Computed values

Formula; System; Functional; Remark; Ground-state partial charge on Hf from Bader analysis [e]; q_Bader(Hf) with the core hole (hole charge included) [e]
clean monoclinic HfO₂(001) surface; "surface Hf atom (bonded to 5 O, and to 2 Cl of the adsorbate; 0.7 Å below the adsorbate-free surface's top heavy atom) beside reacted TiCl4 (split into Cl3Ti (on Hf and O) and Cl (on Hf)), adsorbate coverage of 0.95 per nm²"; r2SCAN on r2SCAN+rVV10 geometries; "the surface is metastable, as it has a lower form; other products may be lower"; 2.59; 2.70